First-principles data

cubic intermetallic VRuBi in F-43m, #216 by r2SCAN meta-GGA -> electron effective mass 0.57 electron masses
In2Se2S in Cm by r2SCAN+D3(BJ) -> electron effective mass 0.14 electron masses
HfSiC2 in P3m1 by BLYP -> electron effective mass 0.35 electron masses
rhombohedral cadmium indium lead oxide CdIn2PbO6 in R3, #146 by r2SCAN meta-GGA -> electron effective mass 0.16 electron masses
SrZrP2O8 in P-3m1 by r2SCAN meta-GGA -> electron effective mass 0.84 electron masses
orthorhombic potassium lanthanum titanium oxide KLaTi2O6 in Imm2, #44 by PBEsol+U -> electron effective mass 1.00 electron masses
tetragonal As4CdMgSi2 in I-4, #82 by r2SCAN+D3(BJ) -> electron effective mass 0.23 electron masses
triclinic Cd2Mg2S5SeZn2 in P1, #1 by HSE06 hybrid DFT -> electron effective mass 0.21 electron masses
monoclinic Cd4SSeTe2 in Cm, #8 by HSEsol -> electron effective mass 0.11 electron masses
trigonal zirconium tin platinum sulfide Zr2Sn2PtS10 in P-3m1, #164 by DFT-LDA -> electron effective mass 0.58 electron masses
K2SnCl6 in P-3m1 by DFT (PBEsol) -> electron effective mass 0.57 electron masses
monoclinic ordered In0.2Al0.8P in Cm, #8 by r2SCAN meta-GGA (remark: doubtful) -> electron effective mass 0.34 electron masses